BaGeSi in P213 by r²SCAN → ΔE_f -0.5 eV/atom
ScAlSi2 in I-4m2 by r²SCAN → ΔE_f -0.3 eV/atom
VCl5 in P-1 by r2SCAN+rVV10 → ΔE_f -1.3 eV/atom
Fe2RuSi in Pmmm by r²SCAN → ΔE_f -0.3 eV/atom